LaRuC2 (space group P41) was studied in PBEsol+DMFT, where its calculated bandgap equals 0.00 eV.
Within LDA, Mg3Pt3Al2 (space group Immm) (remark: doubtful: it includes the strain energy of another functional's geometry) is found to have an E_f of -0.78 eV atom⁻¹.
Within GW (G0W0@r2SCAN), Al7P4As3 (space group R3m) is found to have a calculated bandgap of 2.04 eV.
Within r²SCAN, GaB5P6 (space group P3m1) (+3% biaxial strain in the (10-10) plane) is found to have a density of electronic states g(E) within roughly 0.4 eV on either side of the Fermi level of 0.063 states/eV per atom, a strain energy Es of 25.40 meV per atom and a mean biaxial stress (tension positive) of 10.26 GPa.
Within MACE-MPA-0+D3(BJ) (machine-learned potential), Zr2SOH2Br2 (space group Pm) is found to have a bulk modulus B of 58 GPa.
Na2LiMnH6 (space group P-3m1) was studied in r2SCAN+rVV10, where its calculated bandgap equals 0.44 eV.
VW2Se4Te2 (space group P3m1) was studied in rVV10, where its total magnetic moment per atom equals 0.11 μ_B/atom.
Within PET-MAD-S 1.6 (machine-learned potential), SrYLuF8 (space group C2/m) is found to have an E_f of -4.42 eV atom⁻¹.
InAl2 (space group P-3m1) (-2% biaxial strain in the (0001) plane) was studied in r²SCAN (remark: without LO-TO splitting), where its highest optical phonon frequency at Γ equals 266 1/cm.
Within HSE06, LaMn2Ge2N (space group Cmmm) is found to have a total magnetic moment per atom of 0.00 μ_B/atom.
Ca2CoPt3 (space group R-3m) was studied in GGA-PBEsol (remark: not the ground state), where its E_f equals -0.70 eV atom⁻¹.
Fr2PdF6 (space group Fm-3m) was studied in HSE06, where its E_f equals -2.18 eV atom⁻¹.
Within PET-OMat-S (machine-learned potential), Ag2BiTlSe4 (space group C2/m) is found to have a bulk modulus B of 55 GPa.
Fe4GaAl5 (space group P4/mmm) (spins ferromagnetic) was studied in GGA-PBEsol, where its a equals 2.915 Å, its unit-cell parameter c equals 14.41 Å, its density ρ equals 5.804 g cm⁻³ and its avg. NN distance rNN equals 2.469 Å.
Within HSE06, TaW7 (space group I4/mmm) is found to have a minimum optical phonon frequency ω_min at the Γ point (imaginary modes negative) of 132.8 1/cm.
Within rVV10, GeH3Cl (space group Cmc21) (on the lattice of SiH3Cl) is found to have an effective mass of electrons of 0.49 m0.
MoPt5Cu4 (space group P4/mmm) was studied in HSE06, where its density of electronic states g(E) within roughly 0.2 eV on either side of the Fermi level equals 0.445 states/eV per atom.
Within PET-OMat-S (machine-learned potential), Ga3AlN2As2 (space group Pm) is found to have a cell volume per atom of 16.8 A^3/atom.
Cd2Zn4S3Se3 (space group P3m1) was studied in r²SCAN, where its cell volume per atom equals 23.0 A^3/atom.
Within EAM (force field), Ta3Co (space group Cmmm) (at 8 GPa) is found to have a cell volume per atom of 15.3 A^3/atom.
Within BEEF-vdW, MgPbSnTe3 (space group P3m1) (remark: without LO-TO splitting) is found to have a highest optical phonon frequency at Γ of 189 1/cm.
Cs5AuO2Se (space group P4/mmm) was studied in GGA-PBEsol, where its Hill-averaged shear modulus GH equals 8.25 GPa, its Young's modulus E in the Hill approximation equals 21.97 GPa, its elastic constant C11 equals 37.74 GPa, its elastic constant C12 equals 8.52 GPa and its elastic constant C13 equals 13.89 GPa.
C18H10I2O2S2 (space group P21/c) was studied in HSE06+D3(BJ), where its calculated minimum direct band gap equals 1.939 eV.
Cs3H2F (space group Immm) was studied in HSE06, where its threshold energy for strong absorption (10 per micrometer) equals 4.327 eV, its optical reflectance for 589 nm light equals 5.959 %, its refractive index at 589 nm equals 1.646, its Im(ñ) at 589 nm equals 0.000, its refractive index at 193 nm equals 1.635 and its Im(ñ) at 193 nm equals 0.476.
33R-SiC (space group R3m) was studied in r2SCAN+D3(BJ), where its calculated minimum direct band gap equals 3.586 eV. Experimentally, SiC (cubic, F-43m) has a smallest direct gap of 6.0 eV (300 K).
Within LDA, BaSc2FeO6 (space group R-3) (remark: doubtful: it includes the strain energy of another functional's geometry) is found to have an E_f of -2.98 eV atom⁻¹.
C3H6CrN2O6 (space group P21/m) (-1.5% biaxial strain in the (001) plane) was studied in HSE06, where its calculated bandgap equals 2.83 eV.
Sb6TeO12 (space group R-3) was studied in GGA-PBEsol, where its Hill-averaged shear modulus GH equals 15.05 GPa, its Young's modulus E in the Hill approximation equals 39.03 GPa, its elastic constant C11 equals 41.69 GPa, its elastic constant C12 equals 17.29 GPa and its elastic constant C13 equals 16.92 GPa.
Within HSE06, Ca3MgO (space group Pm-3m) is found to have an E_f of -1.13 eV atom⁻¹.
Ti6Ge2Si (space group P-62m) was studied in GGA-PBEsol, where its elastic constant C33 equals 191.8 GPa, its elastic constant C44 equals 96.69 GPa, its ν (Hill average) equals 0.261, its longitudinal wave speed cL in a polycrystal equals 6.848 km s⁻¹, its transverse elastic wave velocity in the polycrystal equals 3.896 km s⁻¹ and its Debye temperature ΘD from the average sound velocity equals 515.0 K.
C2H10BN (space group P21/c) was studied in SevenNet-l3i5+D3(BJ) (machine-learned potential), where its cell volume per atom equals 8.1 A^3/atom.
Within LDA, MgCdZn2S4 (space group R3m) (-1.5% biaxial strain in the (0001) plane) is found to have a harmonic mean of the directional hole effective masses of 0.510 m0.